the elementary step Ru(C6H6)(chd)(ads) → Ru(cyclo[CCHCHCHCHCH])(chd)(ads) + H(ads) on CO-precovered Ru(10-15) (5.9 CO per nm²) (1.69 nm² cell, chd: 1,3-cyclohexadiene) was studied in optB88-vdW//rev-vdW-DF2 (remark: the same calculation in rev-vdW-DF2 missed its lab check on clean surfaces' barriers; any barrier to entering the layer is left out), where its apparent activation barrier, referenced to the gas-phase reactant equals -3.20 eV. An ordered monolayer of the thiol C18H38S (R-SH → RS* + H*, R = octadecyl, H* on a surface anion) on bare (110)-oriented RuO2 surface (areal density 2.55 nm⁻², 1-molecule supercell) was studied in rev-vdW-DF2 (remark: this kind of calculation missed its lab check; r2SCAN+rVV10's magnetism here may be an artefact; such changes were mostly too negative; without spin, though the layer may be magnetic), where its overlayer-induced change in work function ΔW equals -0.74 eV. Within r2SCAN+rVV10//rev-vdW-DF2, dissociation of adsorbed Cu(CH3CH(CH3)NC(CH3)NC(CH3)CH3) into adsorbed Cu and adsorbed CH3CH(CH3)NC(CH3)NC(CH3)CH3 on Al/Cu-terminated θ-CuAl2(101) (remark: the same calculation in rev-vdW-DF2 missed its lab check; the top lies below the separated reactants or products) is found to have an activation energy from the adsorbed reactant of -0.03 eV. A substitutional strontium impurity at the magnesium site in ordered Mg0.5Zn0.5Se in P-4m2, #115 (ordered alloy, chemical potentials referenced to the elemental phases) was studied in r2SCAN+rVV10 with HSE06 band edges (remark: not converged with the cell's size; not checked against measurements), where its defect formation energy E^f for a mid-gap Fermi level equals -0.29 eV and its lowest-formation-energy charge state at midgap equals 0.00 e. Within r2SCAN meta-GGA, Ru substituting for Si at the coherent interface of C54 TiSi2(001) with O-terminated α-quartz SiO2(0001) (substituting for Si 1.3 Å from the interface plane, one solute atom per 0.59 nm², matched at 1:1 surface cells, rotated by 0.1°, SiO2 strained by -2.9% and -3.4%, with a the shortest axis and c the longest) (remark: not checked against measurements; an idealized interface, with no sites tried inside the SiO2) is found to have an E_seg relative to a substitutional site in bulk TiSi2 (negative if bound) of -1.78 eV. AlCl3* on Al/Ni-terminated NiAl(110) precovered with 8.5 CO/nm² (simulation cell of 0.94 nm² in the surface plane) was studied in optB88-vdW//rev-vdW-DF2 (remark: the same calculation in rev-vdW-DF2 missed its lab check on clean surfaces), where its binding energy to the surface (negative if bound) equals -0.83 eV. AlSb (F-43m) with Te on 1.56% of the Sb sites (2.7×10²⁰ cm⁻³) (periodic array of neutral dopants, at the undoped r2SCAN+rVV10 lattice) was studied in r2SCAN meta-GGA (remark: not checked against measurements), where its mean stress-free linear lattice strain equals -0.007 %, its dopant-induced linear strain normalized to dopant density equals -0.24 Å³ and its theoretical bandgap variation arising from impurity-induced lattice strain alone equals 0.000 eV. Within HSE06 hybrid DFT, the complex formed by an aluminum vacancy and a substitutional carbon impurity at the aluminum site in alpha-Al2O3 in R-3c, #167 (minimum-energy configuration at every charge state) (remark: not checked against measurements) is found to have a trace of the relaxation volume tensor for q = -1, EF at the VBM of 5.8 Å³ and a defect relaxation volume in charge state -1 at EF = E_CBM of -2.4 Å³. Within r2SCAN on HSE06 geometries, Au on Ga's site in InGaZnO4 in P2/m (Ga and Zn ordered in rows, charge -1, spin 1/2, about Cs symmetry, nucleus: O with 1 Au at 2.07 Å and 3 In at 2.17 to 2.21 Å, 2.07 Å from the atom with the most spin) is found to have an e²qQ/h for ¹⁷O of -3.32 MHz and a spin-up minus spin-down electron count in the atom's Voronoi cell of 0.078 electrons. Within r2SCAN meta-GGA, oxygen vacancy with incorporated hydrogen near the interface between amorphous HfO2 and the amorphous InGaZnO4 beneath it (1.9 Å from interface 1 on the amorphous HfO2 side) (remark: one site in one model; includes a wider rearrangement of the stack; a lower structure may be missing; the passivant doesn't stay bonded at the defect; not checked against measurements) is found to have a hydrogen binding energy with respect to interstitial H 5.6 Å into amorphous HfO2 (positive = bound), Fermi level at the valence-band maximum of amorphous InGaZnO4 of 0.36 eV and an Eb (positive if bound) vs. interstitial H 5.6 Å into amorphous HfO2, EF at the conduction band minimum of amorphous InGaZnO4 of 0.36 eV. Within r2SCAN+rVV10, W(NtBu)2(NMe2)2 adsorbed on hydroxylated rutile SnO2(110), with 4.7 terminal OH and 4.7 bridging OH per nm² (coverage 0.58 × 10¹⁴ cm⁻², molecular state) (remark: not checked against measurements; the gap nearly closes, so it's sensitive to the cell and method; depends on the slab's thickness; at best metastable, as a reacted form is lower in r2SCAN+rVV10) is found to have a ΔE_ads (negative means binding) of -0.97 eV. Within r2SCAN ΔSCF on r2SCAN+rVV10 geometries, a surface W atom (bonded to H and 10 W, and to Si of the adsorbate; level with the adsorbate-free surface's top heavy atom; one of 2 alike) beside reacted SiH2(NEt2)2 (split into C8H21N2Si (on W) and H (on W)) on bare W(110) (coverage 0.67 per nm²) (remark: its lab check passed, but had no case like this; other products may be lower) is found to have an EB(W 4f7/2) (EF = 0, calibrated to one experimental line) of 31.10 eV, a tungsten 4f7/2 core-electron binding energy shift (ΔCEBE) from the same level in the substrate of -0.30 eV, a W 4f7/2 XPS shift due to initial-state effects, measured from the substrate's own peak of -0.22 eV and a final-state (screening) contribution to the W 4f7/2 binding energy shift from the substrate line of -0.08 eV. an O vacancy with one H inside, in amorphous InSnO (cation ratio In:Sn = 9:1) (mean across sites) was studied in r2SCAN meta-GGA (remark: a learned potential made the glass; not checked against measurements; the RPA puts such levels lower in energy; some of its traps are shallow in r2SCAN, and may ionise in a larger cell; leaves out sites that trap nothing; at some sites another trap is over 1 eV lower), where its (1+/1-) charge transition level below the CBM equals -1.76 eV and its (+1/-1) charge transition level below the conduction band minimum, after any downhill hop in each charge state equals -1.79 eV. Within DD-PBE0 on HSE06 geometries, the complex formed by a substitutional silicon impurity at the hafnium site and a substitutional lutetium impurity at the hafnium site in monoclinic HfO2 (charge 0, spin 1/2, about C1 symmetry, nucleus: Si with 5 O at 1.67 to 1.84 Å, part of the defect, 2.95 Å from the atom with the most spin) (remark: a lower, rearranged state exists) is found to have a spin-up minus spin-down electron count in the atom's Voronoi cell of -0.004 electrons. amorphous Ti54Si36C10 (melt-quenched) was studied in r2SCAN on PBEsol geometries (remark: some light atoms bonded to each other; a learned potential made the glass), where its electronic DOS N(εF) per atom equals 0.61 states/(eV atom). Within r2SCAN+rVV10, the band of the O-H stretch of hydrogen-bonded OH bonded to Si (the lower in wavenumber of 2 such; one mode per cell) at the reacting site before the step Zr-O-H* + HfCl4 → Zr-O-HfCl3* + HCl (earlier: ZrCl4 binds at O-H and loses Cl as HCl, then H2O replaces the grafted group's Cl with OH, releasing HCl (three times)) on Q³ α-cristobalite SiO2(101) surface (4.9 SiOH nm⁻²) (lateral cell size 1.6 nm²) (remark: not checked against measurements) is found to have an IR intensity per cell with the field normal to the surface of 95 km/mol. Within r2SCAN+rVV10, the band of the antisymmetric C-H stretch of CH3 bonded to N (the higher in wavenumber of 2 such; 2 modes per cell) at the reacting site after the step SiMe3(NMe2) → SiMe3* + NMe2* on clean (010) surface of the β polymorph of Ga2O3 (lateral cell size 1.4 nm²) (remark: such values missed their lab check in r2SCAN+rVV10; the product may have lower forms) is found to have an intensity-weighted band centre (harmonic) of 3138 cm-1, a fundamental frequency in the Morse oscillator model of 3008 cm-1 and a harmonic wavenumber ν̃ of the deuterated analogue (D instead of H) of 2328 cm-1. Within RPBE//r2SCAN+rVV10, the reaction Sn(OH)3* + F* → Sn vacancy + SnF(OH)3(g) at a top Sn atom (originally bonded to 6 F) on SnF4 (001) surface (lateral cell area of 1.65 nm²) (remark: not checked against measurements) is found to have an etch product desorption energy of 2.36 eV. An O atom (bonded to 1 Si at 1.63 Å, 1 Hf at 2.08 Å and 1 Zr at 2.34 Å; 3.2 Å from the defect's centre; at the interface) at an O vacancy with added F (charge 0; spin moment 1 μB; 0.7 Å into the orthorhombic Hf0.5Zr0.5O2 from the interface) in a stack of orthorhombic Hf0.5Zr0.5O2(100)/amorphous SiO2 stack was studied in HSE06 ΔSCF (remark: atoms' shifts narrowly missed their lab check; one small model of the interface; the alloy is an ordered stand-in; the mean of any spin-split line), where its ΔEB(O 1s) relative to the same atom in the defect-free system equals -0.18 eV. 5-atom Zn cluster on the unpassivated (001) surface of β-Mo2N-type tetragonal W2N (lowest-energy geometry found, no chemical reaction with the support) was studied in r2SCAN+rVV10 (remark: this method missed its lab check; the program warned about an electronic state; the slab's magnetism may be an artefact; the surface is metastable, as it has a lower form), where its energy gain per atom on clustering of isolated adatoms (positive if clustering is favorable) equals 0.12 eV, its energy required to detach a single atom from the cluster onto the bare surface as an isolated adatom equals 0.38 eV, its ΔE per atom relative to bulk metal equals -0.55 eV, its binding energy per atom relative to free atoms (positive = bound) equals 2.23 eV and its E_3 + E_2 − EN (adsorbed clusters, N the total number of atoms) equals 1.23 eV. Within LC-ωPBE-D3(BJ)/SMD//B3LYP-D4, F⁻ attack on a Si(GeH3)(OH)2-GeH3 cluster representing SiGe with Si–Ge bond rupture in aqueous medium (with 1 more explicit water and 1 M etchant, adduct-forming associative path) (remark: this method missed its lab check; with so few waters the separated reactants lie too high, so the etchant seems too reactive) is found to have a Gibbs free energy of association of the separated reactants into the reactant complex at 25 °C of -9.1 kJ/mol, a Gibbs free energy of the first transition state (Si-F bond formation) relative to the separated reactants at 25 °C of 14.9 kJ/mol, a Gibbs free energy of the first intermediate (adduct) relative to the separated reactants at 25 °C of -5.3 kJ/mol, a Gibbs free energy change ΔG on going from the separated reactants to the second TS (Si–Ge scission) at 25 °C of 6.4 kJ/mol, a Gibbs energy of the 2nd intermediate with respect to the infinitely separated reactants at 25 °C (bond ruptured, new group attached to the centre) of -8.7 kJ/mol and a Gibbs free energy change at 25 °C from the isolated reactants to the third transition state (transfer of hydrogen) of 0.9 kJ/mol. Within optB88-vdW//rev-vdW-DF2, the reaction RhCp(CO)2* → Rh(CO)2* + (Cp)* on Rh(100) (remark: this method puts whole depositions too far uphill; an adsorbate's ring lies on the surface, and has nearly left its metal) is found to have a ΔE_rxn (species adsorbed separately) of -0.89 eV. Within HSE06 hybrid DFT, fluorine interstitial defect in amorphous In-Ga-Zn oxide of metal composition In:Ga:Zn = 3:1:1 (mean across sites) (remark: a learned potential made the glass; not checked against measurements; a lower hop is often missed; one hop doesn't show how mobile it is) is found to have a lowest barrier to a single site-to-site hop of F, q = -1 of 0.89 eV. Within r2SCAN meta-GGA, a •N≡Ga3 dangling bond with an added F, near the interface of SiO2 on polar-face GaN (1.1 Å into the GaN from its (000-1) nitrogen-face interface with SiO2 (interface 2)) (remark: one site in one model; a lower structure may be missing; the passivant doesn't stay bonded at the defect; the defect moves or rebonds away from this site; the same calculation in HSE06 missed its lab check) is found to have an energy of the 0/-1 transition level relative to the valence-band edge of GaN of 1.29 eV and an energy of the -1/-2 transition level relative to the valence-band edge of GaN of 1.73 eV.